{"formula": "zircon-type hafnium orthosilicate", "case": "vacancy-B pair (Vac(O)–B(Si)), charge +1, atom: O with 1 B at 1.38 Å and 2 Hf at 2.21 to 2.40 Å, 1.4 Å from the defect", "xc": "PBEsol ΔSCF on r²SCAN geometries", "remark": "such values missed their lab check", "O 1s core-level shift relative to the perfect crystal [eV]": 0.37}